* wurtzite AlN (space group P63mc), Ge on Al's site next to Mg on Al's site, charge +1, spin 1/2, about Cs symmetry, nucleus: N with 3 Al at 1.91 Å and 1 Mg at 2.20 Å, with the most spin: DD-PBE0 on HSE06 geometries ¹⁴N isotropic hyperfine coupling constant 16.0 MHz, axial part b of the ¹⁴N hyperfine interaction (A∥ = a$_{iso}$ + 2b) 30.7 MHz, ¹⁴N nuclear quadrupole coupling constant 5.16 MHz, N↑ − N↓ in the atom's Voronoi cell 0.648 electrons
* c-BN, carbon–carbon defect pair (C$_\text{N}$–C$_\text{N}$), charge -1, spin 1/2, about C2v symmetry, nucleus: N with 4 B at 1.55 to 1.58 Å, 2.56 Å from the atom with the most spin, mean of 4 alike: DD-PBE0 on HSE06 geometries ¹⁴N isotropic hyperfine coupling constant 1.71 MHz, axial part b of the ¹⁴N hyperfine interaction (A∥ = a$_{iso}$ + 2b) 0.76 MHz, ¹⁴N nuclear quadrupole coupling constant -0.23 MHz, N↑ − N↓ in the atom's Voronoi cell 0.011 electrons
* wurtzite GaN, iridium-on-gallium substitution (Ir$_\text{Ga}$), charge 0, spin 1, about Cs symmetry, nucleus: N with 3 Ga at 1.91 to 1.96 Å and 1 Ir at 2.04 Å, 2.04 Å from the atom with the most spin, mean of 2 alike: HSE06 ¹⁴N isotropic hyperfine coupling constant 7.96 MHz, axial part b of the ¹⁴N hyperfine interaction (A∥ = a$_{iso}$ + 2b) 2.24 MHz, ¹⁴N nuclear quadrupole coupling constant 0.78 MHz, electric field gradient asymmetry parameter 0.39, N↑ − N↓ in the atom's Voronoi cell 0.149 electrons, net s-electron spin within the atom's projector augmented-wave sphere 0.006 electrons
* beta-Si$_3$N$_4$, rhodium interstitial defect (Rh$_\text{i}$), charge -2, spin 1/2, about C3h symmetry, nucleus: N with 3 Si at 1.73 to 1.74 Å, 5.43 Å from the atom with the most spin, mean of 6 alike: DD-PBE0 on HSE06 geometries (remark: this charge is never the stable one) ¹⁴N isotropic hyperfine coupling constant 1.55 MHz, axial part b of the ¹⁴N hyperfine interaction (A∥ = a$_{iso}$ + 2b) 0.08 MHz, ¹⁴N nuclear quadrupole coupling constant -2.46 MHz, N↑ − N↓ in the atom's Voronoi cell 0.002 electrons
* α-quartz SiO2 (space group P3221), N on O's site next to Zr on Si's site, charge +2, spin 1/2, about C1 symmetry, nucleus: N with 1 O at 1.32 Å, 1 Si at 1.79 Å and 1 Zr at 2.17 Å, part of the defect and with the most spin: r2SCAN on HSE06 geometries (remark: in a test radical the isotropic part was over 25% off the all-electron value) ¹⁴N isotropic hyperfine coupling constant 46.5 MHz, axial part b of the ¹⁴N hyperfine interaction (A∥ = a$_{iso}$ + 2b) 32.0 MHz